Calculated properties

gas-phase dissociative ionization e⁻ + SiF2(NEtMe) → SiF(NEtMe) + F⁺ + 2 e⁻ by ωB97M-V//ωB97X-D3(BJ) (remark: not checked against measurements) → 0 K thermochemical limit for the reaction 21.75 eV
c-boron nitride, interstitial Fe (Fe_i), charge state +2, free-carrier scattering neglected by PBEsol (partly with r²SCAN force constants) + T-matrix and Boltzmann transport (remark: the same calculation in r2SCAN missed its lab check on dopants that give free carriers; the defect's scattering is probably a little low; rough, as it's largely extrapolated to long waves; from a small supercell, whose images affect the defect strongly; rough, as an atom is too loosely held to be harmonic) → phonon thermal conductivity at 300 K and a defect density of 1 × 10²¹ cm⁻³ 28.3 W/(m K)
Ge(100)-(2×1), with one H on each dimer atom, band of the C-H stretch of CH3 bonded to N (the higher in wavenumber of 2 such; 2 modes per cell) at the reacting site after the step Ge-H* + SiMe3(NMe2) → Ge-NMe2* + SiHMe3, 1.3 nm² cell by r²SCAN+rVV10 (remark: the product may have lower forms) → intensity-weighted band centre (harmonic) 3008 cm-1, anharmonic wavenumber ν̃_anh (Morse approximation) 2878 cm-1, harmonic vibrational frequency upon H-to-D isotopic substitution 2215 cm-1
OH-terminated amorphous HfO2 (6.7 OH nm⁻²), reaction Ru(dmbd)(CO)3 → Ru(dmbd)(CO)2* + CO (Ru(dmbd)(CO)3 = tricarbonyl(2,3-dimethylbutadiene)ruthenium), 1.19 nm² periodic slab model by HSE06-D3(BJ)//r²SCAN+rVV10 (remark: r2SCAN+rVV10 missed its lab check on barriers; one patch of a glass that a learned potential made; other bonds change too; the saddle may be that of another motion) → activation barrier relative to the adsorbed state 1.97 eV, ETS − E(separated reactants) 0.67 eV